DFT results

| Crystal | Symmetry | Method | Volume [Å3/atom] |
|---|---|---|---|
| SnZnCu2S3Se | P1, no. 1 | PET-OMAD-S+D3(BJ) (machine-learned potential) | 19.5 |